Calculated properties

[optB88-vdW] Ti₃Nb₂Al₂C₃ [R3̄m], neutral nitrogen at an interstitial site, 40-atom cell, from the pure elements (remark: doubtful: it includes the strain energy of another functional's geometry): defect formation enthalpy ΔHf = -0.74 eV
[SG4] chalcopyrite CdSnAs2 [I-42d], Ga substituting for Cd, 1 in 8 (remark: doubtful): energy of substitution = -0.07 eV
[HSE06] PtCu3 [Pm-3m], Ta substituting for Cu, 1 in 24: density of states N(E) averaged over approximately EF ± 0.4 eV = 0.207 states/eV per atom
[optB88-vdW] BaCuAs [I4₁md], antimony substitutional on arsenic, 1 in 10: energy of substitution = 0.39 eV
[LDA] SrIrPdGa₂ [P4/nmm], (100) facet, 8.7 Å film (remark: doubtful: it includes the strain energy of another functional's geometry): surface energy γ = 1.33 J/m²
[HSE12] HfSTe [P2/m]: calculated bandgap = 0.00 eV
[HSE06] MnPt₃Cu [Cmcm] (remark: not the ground state): density of states N(E) averaged over approximately EF ± 0.2 eV = 0.361 states/eV per atom, spin polarisation near the Fermi level = -10.93 %, largest on-site spin moment = 4.322 μ_B
[MACE-MPA-0 (machine-learned potential)] SnSi₂GeSe₈ [C2]: Hill-averaged shear modulus GH = 11.09 GPa, modulus of elasticity (Hill average) = 27.53 GPa, maximum zone-centre vibrational frequency of the computational cell = 391.5 cm⁻¹, mixing enthalpy with respect to C2 SnGe₃Se₈ and C2 SnSi₃Se₈ = -5.949 meV per atom, ν (Hill average) = 0.241, longitudinal acoustic velocity (polycrystalline average) = 2.799 km s⁻¹
[LDA] Tl₄ZrTe₄ [C2/m], (110) facet, 8.1 Å film (remark: doubtful: it includes the strain energy of another functional's geometry): surface energy γ = 0.40 J/m²
[r²SCAN+D3(BJ)+SOC] Hf₃Zr₂S₄Se₆ [Cm] (remark: doubtful: it includes the strain energy of another functional's geometry): heat of formation = -1.69 eV/atom
[PBEsol] plutonium(III) chloride [P6₃/m], (0001) facet, 6.2 Å film (remark: doubtful): work function Φ = 5.15 eV
[PBEsol] MgZr₃Rh₄ [R3̄m], (112̄0) facet, 6.8 Å film: density of states N(E) averaged over approximately EF ± 0.2 eV = 0.691 states/eV per atom
[HSEsol] In5GaP4Sb2 [P3m1], neutral In vacancy (site 5 of 5), 36-atom cell (remark: doubtful): total magnetic moment per cell = 0.500 μ_B, largest on-site spin moment = 0.103 μ_B
[HSE06] In₄GaBAs₆ [P1]: calculated widest gap in the density of states around EF = 0.324 eV, calculated energy gap between occupied and unoccupied states = 0.324 eV
[HLE17] Ga₃Al₂As₂Sb₃ [I4̄m2], (100) facet, 6.3 Å film (remark: doubtful: the cells may differ in a second way, such as a distortion that only some of them made, so their differences needn't come from the stated change): calculated bandgap = 0.65 eV
[r²SCAN] Nb₂FeB₂ [P4/mbm]: density of states N(E) averaged over approximately EF ± 0.4 eV = 0.354 states/eV per atom, spin polarisation near the Fermi level = 6.82 %, largest on-site spin moment = 2.334 μ_B
[PBEsol] corundum-type vanadium trioxide: net magnetization = 0.44 μB per atom
[r²SCAN+SOC] TiV₂Ru [F4̄3m], (110) facet, 8.5 Å film: work function Φ = 4.52 eV
[r²SCAN] C15 TaV2 [Fd-3m], Mg substituting for Ta, 1 in 8: length of lattice vector a = 7.130 Å, average distance from the dopant site to its 16 nearest neighbors = 3.055 Å, ΔV_atom/V_atom = 1.204 %
[r²SCAN] full-Heusler ZrNi₂Sn, (110) facet, 4.4 Å film: work function Φ = 4.08 eV
[HISS] RuTlF₆ [R3̄m], (112̄0) facet, 11.6 Å film: conduction band minimum below the vacuum level = 6.41 eV
[rev-vdW-DF2] LaPdHg [P-62m], (10-10) surface, 20.0 Å film (remark: doubtful: it includes the strain energy of another functional's geometry): surface energy γ = 1.24 J/m²
[r²SCAN] Pb₂CdSnSe₄ [R3m], (112̄0) facet, 6.3 Å film: surface energy γ = 0.41 J/m²
[rVV10] Mg₂SeI₂ [P3̄m1]: Hill-averaged shear modulus GH = 14.67 GPa, modulus of elasticity (Hill average) = 37.34 GPa, elastic constant C11 = 67.92 GPa, elastic constant C12 = 20.22 GPa, elastic constant C13 = 10.89 GPa, elastic constant C33 = 38.57 GPa